{"formula": "tetragonal IrLa₂Ni₃Sn₄", "sg": "P4̄m2, no. 115", "xc": "DFT-r2SCAN", "principal component of the electric field gradient at the iridium site [×10²¹ V/m²]": -9.95, "Ir-site field-gradient asymmetry parameter": 0.00}
{"formula": "YbAuSb", "sg": "P63mc", "xc": "DFT-r2SCAN", "principal component of the electric field gradient at the gold site [×10²¹ V/m²]": 11.1, "Au-site field-gradient asymmetry parameter": 0.00, "modulus of the gold nuclear quadrupole coupling e²Qq/h [MHz]": 147, "highest Au NQR frequency [MHz]": 73.3}